The reaction Ru(dmbd)(CO)3 → RuC9H10O3* (in which the surface's O-H bond parts; Ru(dmbd)(CO)3 = tricarbonyl(2,3-dimethylbutadiene)ruthenium) on hydroxylated monoclinic HfO2(-111), with 2.3 terminal OH and 2.3 bridging OH per nm² (1.31 nm² cell) was studied in r2SCAN+rVV10, where its product-state length of the newly formed C–O bond equals 1.33 Å.